Calculated properties

[DFT (r2SCAN)] Ta6MnGa2 (space group P-62m): net magnetic moment μ = 0.00 Bohr magnetons per atom
[r2SCAN+U] CoMn2O4 (space group P41): net magnetic moment μ = 0.71 Bohr magnetons per atom; vs measured: CoMn2O4 (spinel): saturation moment per atom 0.014 μB (4 K)
[r2SCAN+U] PtCr2O6 (space group Pnnm): net magnetic moment μ = 0.44 Bohr magnetons per atom
[DFT (r2SCAN)] Mg2Co2Ga (space group P4/mbm): net magnetic moment μ = 0.00 Bohr magnetons per atom
[DFT (r2SCAN)] MnTi5Se10 (space group P-1): net magnetic moment μ = 0.00 Bohr magnetons per atom
[DFT (r2SCAN)] Zr5TiGa3 (space group P63/mcm): net magnetic moment μ = 0.00 Bohr magnetons per atom
[r2SCAN+rVV10] Cs4UNp3Se8 (space group R-3m): net magnetic moment μ = 0.94 Bohr magnetons per atom
[DFT (r2SCAN)] V3MoRu2 (space group P4/mmm): net magnetic moment μ = 0.11 Bohr magnetons per atom